Simulation summary

SrAuP (space group P-6m2), (11-20) surface, 4.3 Å film
functional: vdW-DF2
EA: 2.5 eV